Simulation summary

formula & system & theory & remark & result \\
\hline
amorphous SiO$_{2}$ with a methylated surface, used as a model of SiOCH, having 2.8 Si-CH$_{3}$ and 1.4 OH per square nanometer & reaction O-H* + butanal → O-(butanal·H)*, 1.45 nm² cell, gas at 10 Pa & transition-state theory on HSE06-D3(BJ)//r²SCAN+rVV10 & r2SCAN+rVV10 missed its lab check on sticking probabilities; one patch of a glass that a learned potential made; the product can fall back, so it assumes a further step that takes 1 s; the slab may have a lower form & log10 of the net rate per site in s⁻¹, ignoring competing reactions (150 °C) -13.0; log10 of the net rate per site in s⁻¹, ignoring competing reactions (250 °C) -10.7; log10 of the net rate per site in s⁻¹, ignoring competing reactions (350 °C) -9.2; log10 of the net rate per site in s⁻¹, ignoring competing reactions (450 °C) -9.1 \\
bare W(110) surface & reaction [C2H3O2]* + Zr(NMe2)4 → NMe2* + [C2H3O2]Zr(NMe2)3* (Zr(NMe2)4 = tetrakis(dimethylamido)zirconium) at a full inhibitor layer of acetic acid (bound by AcOH → C2H3O2* + ½ H2; 7.4 per nm²), less one molecule per cell,, 1.48 nm² cell, gas at 10 Pa & transition-state theory on optB88-vdW//r²SCAN+rVV10 & not checked against measurements; from a constrained structure, not a true saddle; the final products' energy is unknown; with estimated vibrations & log10 of the net rate per site in s⁻¹, ignoring competing reactions (150 °C) -60.7; log10 of the net rate per site in s⁻¹, ignoring competing reactions (250 °C) -50.5; log10 of the net rate per site in s⁻¹, ignoring competing reactions (350 °C) -43.5 \\
Cu2O(100) with 5.6 bridging OH per nm² (a model of copper's native oxide) & reaction BuSH → SBu* + H* (by S-H scission; BuSH = butanethiol), 1.43 nm² cell, gas at 10 Pa & transition-state theory on r²SCAN+rVV10 & this method missed its lab check on sticking probabilities; the product can fall back, so it assumes a further step that takes 1 s; with estimated vibrations & log10 of the net rate per site in s⁻¹, ignoring competing reactions (150 °C) 1.8; log10 of the net rate per site in s⁻¹, ignoring competing reactions (250 °C) 1.3; log10 of the net rate per site in s⁻¹, ignoring competing reactions (350 °C) 0.4; log10 of the net rate per site in s⁻¹, ignoring competing reactions (450 °C) -1.4 \\
bare Ru(0001) & reaction [C2H5S]* + Hf(NMe2)4 → NMe2* + [C2H5S]Hf(NMe2)3 (Hf(NMe2)4 = tetrakis(dimethylamido)hafnium) at a full inhibitor layer of diethyl sulfide (bound by Et2S → C2H5S* + C2H5*; 2.5 per nm²), 1.57 nm² cell, gas at 10 Pa & transition-state theory on optB88-vdW//r²SCAN+rVV10 & not checked against measurements; no saddle was found; the products lie above the transition state; with estimated vibrations & log10 of the net rate per site in s⁻¹, ignoring competing reactions (150 °C) -17.1; log10 of the net rate per site in s⁻¹, ignoring competing reactions (250 °C) -13.2; log10 of the net rate per site in s⁻¹, ignoring competing reactions (350 °C) -10.6 \\
amorphous Al$_{2}$O$_{3}$ with 7.2 OH/nm² & reaction O-H* + Ru(tmm)(CO)3 → O-Ru(CO)3(tmm·H)* (Ru(tmm)(CO)3 = tricarbonyl(trimethylenemethane)ruthenium) at a full inhibitor layer of acetylacetone (enol) (bound by Hacac + OH* → C5H7O2* + H2O; 3.6 per nm²), less one molecule per cell,, 1.11 nm² cell, gas at 10 Pa & transition-state theory on HSE06-D3(BJ)//r²SCAN+rVV10 & not checked against measurements; an unconfirmed saddle; one patch of a glass that a learned potential made; the product can fall back, so it assumes a further step that takes 1 s; the slab has a lower form; with estimated vibrations & log10 of the net rate per site in s⁻¹, ignoring competing reactions (150 °C) -21.4; log10 of the net rate per site in s⁻¹, ignoring competing reactions (250 °C) -20.0; log10 of the net rate per site in s⁻¹, ignoring competing reactions (350 °C) -19.1 \\
bare Mo(110) & reaction Ru(EtCp)2 → Ru(EtCp)* + EtCp* (Ru(EtCp)2 = bis(ethylcyclopentadienyl)ruthenium) at a full inhibitor layer of butanethiol (bound by BuSH → C4H9S* + ½ H2; 5.9 per nm²), less one molecule per cell,, 1.54 nm² cell, gas at 10 Pa & transition-state theory on r²SCAN+rVV10 & not checked against measurements; a product has no bond to the surface, and might desorb; from a constrained structure, not a true saddle; the inhibitors move aside, over an unknown barrier; the top may be a constrained point on the way into the layer; with estimated vibrations & log10 of the net rate per site in s⁻¹, ignoring competing reactions (150 °C) -30.3; log10 of the net rate per site in s⁻¹, ignoring competing reactions (250 °C) -24.8; log10 of the net rate per site in s⁻¹, ignoring competing reactions (350 °C) -21.0 \\
Si(100)-(2×1) with two H per dimer, one on each dimer atom & reaction hexyne → C6H10* (in which the surface's Si-Si bond parts; hexyne = 3-hexyne), 1.18 nm² cell, gas at 10 Pa & transition-state theory on r²SCAN+rVV10 & this method missed its lab check on sticking probabilities; with estimated vibrations & log10 of the net rate per site in s⁻¹, ignoring competing reactions (150 °C) -18.5; log10 of the net rate per site in s⁻¹, ignoring competing reactions (250 °C) -15.2; log10 of the net rate per site in s⁻¹, ignoring competing reactions (350 °C) -12.8; log10 of the net rate per site in s⁻¹, ignoring competing reactions (450 °C) -11.1 \\
bare Cu(111) & reaction RuO4 → RuO3* + O* at a full inhibitor layer of trichloro(propyl)silane (bound by Si(nPr)Cl3 → SiC3H7Cl2* + Cl*; 2.0 per nm²), less one molecule per cell,, 1.48 nm² cell, gas at 10 Pa & transition-state theory on optB88-vdW//r²SCAN+rVV10 & not checked against measurements; its electronic state is in doubt; the inhibitors move aside, over an unknown barrier; the product can fall back, so it assumes a further step that takes 1 s; with estimated vibrations & log10 of the net rate per site in s⁻¹, ignoring competing reactions (150 °C) -6.0; log10 of the net rate per site in s⁻¹, ignoring competing reactions (250 °C) -4.7; log10 of the net rate per site in s⁻¹, ignoring competing reactions (350 °C) -3.8 \\
amorphous HfO$_{2}$ with 6.7 OH/nm² & reaction O-H* + HfCp(NMe2)3 → O-Hf(C5H5)(NMe2)2* + HNMe2 (HfCp(NMe2)3 = (cyclopentadienyl)tris(dimethylamido)hafnium) at a full inhibitor layer of isopropanol (bound by iPrOH + OH* → C3H7O* + H2O; 5.0 per nm²), 1.19 nm² cell, gas at 10 Pa & transition-state theory on r²SCAN+rVV10 & not checked against measurements; a surface atom is drawn up, over an unknown barrier; from a constrained structure, not a true saddle; one patch of a glass that a learned potential made; the final products' energy is unknown; with estimated vibrations & log10 of the net rate per site in s⁻¹, ignoring competing reactions (150 °C) -75.5; log10 of the net rate per site in s⁻¹, ignoring competing reactions (250 °C) -62.5; log10 of the net rate per site in s⁻¹, ignoring competing reactions (350 °C) -53.6 \\
amorphous Si3N4 with 4.3 NH2 and 4.3 NH per nm² & reaction NH2* + toluidine → C7H8N* + NH3 (toluidine = p-toluidine), 1.16 nm² cell, gas at 10 Pa & transition-state theory on HSE06-D3(BJ)//r²SCAN+rVV10 & r2SCAN+rVV10 missed its lab check on sticking probabilities; crowded by its periodic images; its edge-sharing tetrahedra may be unusually reactive; one patch of a glass that a learned potential made; the slab has a lower form; with estimated vibrations & log10 of the net rate per site in s⁻¹, ignoring competing reactions (150 °C) -12.4; log10 of the net rate per site in s⁻¹, ignoring competing reactions (250 °C) -10.4; log10 of the net rate per site in s⁻¹, ignoring competing reactions (350 °C) -9.0; log10 of the net rate per site in s⁻¹, ignoring competing reactions (450 °C) -8.0 \\
hydroxylated m-ZrO$_{2}$($\bar{1}$11) slab carrying 4.5 bridging OH per nm² & reaction O-H* + Ru(EtCp)2 → O-Ru(EtCp)* + EtCpH (Ru(EtCp)2 = bis(ethylcyclopentadienyl)ruthenium) at a full inhibitor layer of 3-hexyne (bound by hexyne + H* → C6H11*; 3.0 per nm²), less one molecule per cell,, 1.33 nm² cell, gas at 10 Pa & transition-state theory on optB88-vdW//r²SCAN+rVV10 & not checked against measurements; the reference layer relaxed to a lower form; with estimated vibrations & log10 of the net rate per site in s⁻¹, ignoring competing reactions (150 °C) -18.0; log10 of the net rate per site in s⁻¹, ignoring competing reactions (250 °C) -13.6; log10 of the net rate per site in s⁻¹, ignoring competing reactions (350 °C) -10.7 \\
amorphous Ta$_{2}$O$_{5}$ with 4.7 OH/nm² & reaction O-H* + HfI4 → O-HfI3* + HI, 1.27 nm² cell, gas at 10 Pa & transition-state theory on rev-vdW-DF2//r²SCAN+rVV10 & this method missed its lab check on sticking probabilities; includes a surface proton's move; one patch of a glass that a learned potential made; the slab has a lower form & log10 of the net rate per site in s⁻¹, ignoring competing reactions (150 °C) 2.2; log10 of the net rate per site in s⁻¹, ignoring competing reactions (250 °C) 3.6; log10 of the net rate per site in s⁻¹, ignoring competing reactions (350 °C) 3.9; log10 of the net rate per site in s⁻¹, ignoring competing reactions (450 °C) 3.9 \\